Simulation summary

r2SCAN predicts that Y2CoRhGa4 (Amm2) has a states at the Fermi level per eV per atom of its element (Y 4d) of 0.74, a states at the Fermi level per eV per atom of its element (Co 3d) of 1.24, a states at the Fermi level per eV per atom of its element (Rh 4d) of 0.44, a states at the Fermi level per eV per atom of its element (Ga 4s) of 0.044 and a states at the Fermi level per eV per atom of its element (Ga 4p) of 0.38.
r2SCAN predicts that YGaAl (Pnma) has a states at the Fermi level per eV per atom of its element (Y 4d) of 1.05, a states at the Fermi level per eV per atom of its element (Ga 4s) of 0.019, a states at the Fermi level per eV per atom of its element (Ga 4p) of 0.19 and a states at the Fermi level per eV per atom of its element (Al 3p) of 0.31.
r2SCAN predicts that Ti4Ta2Ge3C3 (C2/c) has a states at the Fermi level per eV per atom of its element (Ti 3d) of 0.64, a states at the Fermi level per eV per atom of its element (Ta 5d) of 0.51, a states at the Fermi level per eV per atom of its element (Ge 4s) of 0.020, a states at the Fermi level per eV per atom of its element (Ge 4p) of 0.22 and a states at the Fermi level per eV per atom of its element (C 2p) of 0.055.
r2SCAN gives Ti3In (Pm-3n) a states at the Fermi level per eV per atom of its element (Ti 3d) of 1.30, a states at the Fermi level per eV per atom of its element (In 5s) of 0.015 and a states at the Fermi level per eV per atom of its element (In 5p) of 0.29.
r2SCAN+rVV10 gives SrLa4P5 (Immm) a states at the Fermi level per eV per atom of its element (Sr 4d) of 0.23, a states at the Fermi level per eV per atom of its element (La 5d) of 0.16, a states at the Fermi level per eV per atom of its element (La 4f) of 0.13 and a states at the Fermi level per eV per atom of its element (P 3p) of 1.01.
r2SCAN predicts that Cu7Al (Fm-3m) has a states at the Fermi level per eV per atom of its element (Cu 3d) of 0.090 and a states at the Fermi level per eV per atom of its element (Al 3p) of 0.44.
r2SCAN predicts that Ca2Zn3Al (Fmmm) has a states at the Fermi level per eV per atom of its element (Ca 3d) of 0.62, a states at the Fermi level per eV per atom of its element (Zn 3d) of 0.009 and a states at the Fermi level per eV per atom of its element (Al 3p) of 0.87.
r2SCAN predicts that Zr2AgIn5 (Pbam) has a states at the Fermi level per eV per atom of its element (Zr 4d) of 0.62, a states at the Fermi level per eV per atom of its element (Ag 4d) of 0.039, a states at the Fermi level per eV per atom of its element (In 5s) of 0.044 and a states at the Fermi level per eV per atom of its element (In 5p) of 0.15.
r2SCAN predicts that YNi2CuGa4 (R-3m) has a states at the Fermi level per eV per atom of its element (Y 4d) of 0.74, a states at the Fermi level per eV per atom of its element (Ni 3d) of 0.49, a states at the Fermi level per eV per atom of its element (Cu 3d) of 0.12, a states at the Fermi level per eV per atom of its element (Ga 4s) of 0.028 and a states at the Fermi level per eV per atom of its element (Ga 4p) of 0.32.
r2SCAN+rVV10 predicts that Ba2AuS (Pmmn) has a states at the Fermi level per eV per atom of its element (Ba 5d) of 0.64, a states at the Fermi level per eV per atom of its element (Au 5d) of 0.023 and a states at the Fermi level per eV per atom of its element (S 3p) of 0.083.
r2SCAN+rVV10 gives La5PtSe4 (I4/mmm) a states at the Fermi level per eV per atom of its element (La 5d) of 0.83, a states at the Fermi level per eV per atom of its element (La 4f) of 0.13, a states at the Fermi level per eV per atom of its element (Pt 5d) of 0.14 and a states at the Fermi level per eV per atom of its element (Se 4p) of 0.048.
r2SCAN predicts that TbNi12B6 (R-3m) has a states at the Fermi level per eV per atom of its element (Tb 5d) of 0.40, a states at the Fermi level per eV per atom of its element (Ni 3d) of 0.51 and a states at the Fermi level per eV per atom of its element (B 2p) of 0.27.
r2SCAN predicts that Sc3RhAu2 (P4/mmm) has a states at the Fermi level per eV per atom of its element (Sc 3d) of 0.61, a states at the Fermi level per eV per atom of its element (Rh 4d) of 0.52 and a states at the Fermi level per eV per atom of its element (Au 5d) of 0.086.
r2SCAN gives La6Ru2RhAu (R3) a states at the Fermi level per eV per atom of its element (La 5d) of 0.54, a states at the Fermi level per eV per atom of its element (La 4f) of 0.056, a states at the Fermi level per eV per atom of its element (Ru 4d) of 0.22, a states at the Fermi level per eV per atom of its element (Rh 4d) of 0.13 and a states at the Fermi level per eV per atom of its element (Au 5d) of 0.034.
r2SCAN gives LaRh2In5 (Immm) a states at the Fermi level per eV per atom of its element (La 5d) of 0.50, a states at the Fermi level per eV per atom of its element (La 4f) of 0.11, a states at the Fermi level per eV per atom of its element (Rh 4d) of 0.52, a states at the Fermi level per eV per atom of its element (In 5s) of 0.038 and a states at the Fermi level per eV per atom of its element (In 5p) of 0.32.
r2SCAN gives BaCoGa2 (Cmcm) a states at the Fermi level per eV per atom of its element (Ba 5d) of 0.41, a states at the Fermi level per eV per atom of its element (Co 3d) of 0.64, a states at the Fermi level per eV per atom of its element (Ga 4s) of 0.021 and a states at the Fermi level per eV per atom of its element (Ga 4p) of 0.31.
r2SCAN predicts that La2Mg4IrCu (Amm2) has a states at the Fermi level per eV per atom of its element (La 5d) of 0.91, a states at the Fermi level per eV per atom of its element (La 4f) of 0.098, a states at the Fermi level per eV per atom of its element (Ir 5d) of 0.30 and a states at the Fermi level per eV per atom of its element (Cu 3d) of 0.047.
r2SCAN gives PtAu2Sn2Bi2 (C2/m) a states at the Fermi level per eV per atom of its element (Pt 5d) of 0.20, a states at the Fermi level per eV per atom of its element (Au 5d) of 0.085, a states at the Fermi level per eV per atom of its element (Sn 5s) of 0.073, a states at the Fermi level per eV per atom of its element (Sn 5p) of 0.39, a states at the Fermi level per eV per atom of its element (Bi 6s) of 0.031 and a states at the Fermi level per eV per atom of its element (Bi 6p) of 0.39.
r2SCAN predicts that TaAlGe (C2/c) has a states at the Fermi level per eV per atom of its element (Ta 5d) of 0.61, a states at the Fermi level per eV per atom of its element (Al 3p) of 0.15, a states at the Fermi level per eV per atom of its element (Ge 4s) of 0.022 and a states at the Fermi level per eV per atom of its element (Ge 4p) of 0.064.
r2SCAN gives LaMg5Ru2 (P42/ncm) a states at the Fermi level per eV per atom of its element (La 5d) of 0.43, a states at the Fermi level per eV per atom of its element (La 4f) of 0.085 and a states at the Fermi level per eV per atom of its element (Ru 4d) of 0.57.
r2SCAN gives Ta2Nb3Ru3 (R3m) a states at the Fermi level per eV per atom of its element (Ta 5d) of 0.31, a states at the Fermi level per eV per atom of its element (Nb 4d) of 0.36 and a states at the Fermi level per eV per atom of its element (Ru 4d) of 0.29.
r2SCAN gives Nb6Ni7 (R-3m) a states at the Fermi level per eV per atom of its element (Nb 4d) of 0.90 and a states at the Fermi level per eV per atom of its element (Ni 3d) of 0.58.
r2SCAN gives Sr2IrInC (P4/mmm) a states at the Fermi level per eV per atom of its element (Sr 4d) of 0.30, a states at the Fermi level per eV per atom of its element (Ir 5d) of 0.30, a states at the Fermi level per eV per atom of its element (In 5s) of 0.028, a states at the Fermi level per eV per atom of its element (In 5p) of 0.72 and a states at the Fermi level per eV per atom of its element (C 2p) of 0.19.
r2SCAN gives Nb12Sn3Bi (Pmmm) a states at the Fermi level per eV per atom of its element (Nb 4d) of 1.49, a states at the Fermi level per eV per atom of its element (Sn 5s) of 0.034, a states at the Fermi level per eV per atom of its element (Sn 5p) of 0.32, a states at the Fermi level per eV per atom of its element (Bi 6s) of 0.030 and a states at the Fermi level per eV per atom of its element (Bi 6p) of 0.18.
r2SCAN gives Ta2NbRu (Fm-3m) a states at the Fermi level per eV per atom of its element (Ta 5d) of 0.31, a states at the Fermi level per eV per atom of its element (Nb 4d) of 0.86 and a states at the Fermi level per eV per atom of its element (Ru 4d) of 0.55.
r2SCAN predicts that Co21Al2B6 (Fm-3m) has a states at the Fermi level per eV per atom of its element (Co 3d) of 1.02, a states at the Fermi level per eV per atom of its element (Al 3p) of 0.21 and a states at the Fermi level per eV per atom of its element (B 2p) of 0.21.
r2SCAN predicts that Li3Mn2HfSe6 (C2/m) has a states at the Fermi level per eV per atom of its element (Mn 3d) of 0.46, a states at the Fermi level per eV per atom of its element (Hf 5d) of 0.11 and a states at the Fermi level per eV per atom of its element (Se 4p) of 0.49.
r2SCAN predicts that MgAu2Zn (P4/mmm) has a states at the Fermi level per eV per atom of its element (Au 5d) of 0.048 and a states at the Fermi level per eV per atom of its element (Zn 3d) of 0.004.
r2SCAN gives HoRhGe2 (Immm) a states at the Fermi level per eV per atom of its element (Ho 5d) of 0.31, a states at the Fermi level per eV per atom of its element (Rh 4d) of 0.25, a states at the Fermi level per eV per atom of its element (Ge 4s) of 0.021 and a states at the Fermi level per eV per atom of its element (Ge 4p) of 0.16.
r2SCAN predicts that LaZrP2 (R-3m) has a states at the Fermi level per eV per atom of its element (La 5d) of 0.37, a states at the Fermi level per eV per atom of its element (La 4f) of 0.12, a states at the Fermi level per eV per atom of its element (Zr 4d) of 0.78 and a states at the Fermi level per eV per atom of its element (P 3p) of 0.11.
r2SCAN gives Nb3Co3N (Fd-3m) a states at the Fermi level per eV per atom of its element (Nb 4d) of 0.93, a states at the Fermi level per eV per atom of its element (Co 3d) of 0.86 and a states at the Fermi level per eV per atom of its element (N 2p) of 0.093.
r2SCAN+rVV10 gives La2Ge2Bi (P4/mbm) a states at the Fermi level per eV per atom of its element (La 5d) of 0.47, a states at the Fermi level per eV per atom of its element (La 4f) of 0.11, a states at the Fermi level per eV per atom of its element (Ge 4s) of 0.030, a states at the Fermi level per eV per atom of its element (Ge 4p) of 0.25, a states at the Fermi level per eV per atom of its element (Bi 6s) of 0.024 and a states at the Fermi level per eV per atom of its element (Bi 6p) of 0.40.